At the r²SCAN level, titanium iron silicide (TiFe2Si2) (Pbcm) shows a largest atom-resolved magnetic moment of 2.13 Bohr magnetons, a magnetization of 0.00 T, a magnitude of the spin polarisation P at the Fermi energy of 0.0 % and an energy of the lowest non-ferromagnetic order relative to the ferromagnetic state of -57 meV per magnetic atom. According to r²SCAN+U+rVV10, manganese vanadium bromide (MnVBr6) (R-3) has a largest atom-resolved magnetic moment of 4.49 Bohr magnetons, a magnetization of 0.34 T, a magnitude of the spin polarisation P at the Fermi energy of 100 % and an energy of the lowest non-ferromagnetic order relative to the ferromagnetic state of 8 meV per magnetic atom.